CdHe2SnF6 (#225) by DFT-HSE06 => calculated energy gap 6.19 eV